Computed values

Task: estimate the r²SCAN result for SrLa2Ga4 (space group Immm, orthorhombic).
Answer: CIELAB lightness L* 78, a* value -4, CIE 1976 b* coordinate 6 and CIELAB chroma 7

Task: estimate the r²SCAN result for Mg6In2Ga (space group C2/m, monoclinic).
Answer: CIELAB lightness L* 94, a* value 0.00, CIE 1976 b* coordinate -1 and CIELAB chroma 1

Task: estimate the r²SCAN result for LiTaIr2 (space group Fm-3m).
Answer: CIELAB lightness L* 77, a* value 9, CIE 1976 b* coordinate 14 and CIELAB chroma 17

Q: What does r²SCAN give for Sr2Zn3Ga (space group Fmmm, orthorhombic)?
A: The CIELAB lightness L* is 85, the a* value is -1, the CIE 1976 b* coordinate is 22 and the CIELAB chroma is 22.

Task: estimate the r²SCAN result for YPd8P2 (space group C2/m, monoclinic).
Answer: CIELAB lightness L* 80, a* value 3, CIE 1976 b* coordinate 3 and CIELAB chroma 4

Task: estimate the r²SCAN result for hexagonal ScRuSi.
Answer: CIELAB lightness L* 76, a* value 6, CIE 1976 b* coordinate 1 and CIELAB chroma 6

Q: What does r²SCAN give for Hf2TiRh (space group P4/mmm, tetragonal)?
A: The CIELAB lightness L* is 80, the a* value is 0.00, the CIE 1976 b* coordinate is 10 and the CIELAB chroma is 10.

Task: estimate the r²SCAN result for CrNi6Zn (space group P4/mmm).
Answer: CIELAB lightness L* 88, a* value 0.00, CIE 1976 b* coordinate 4 and CIELAB chroma 4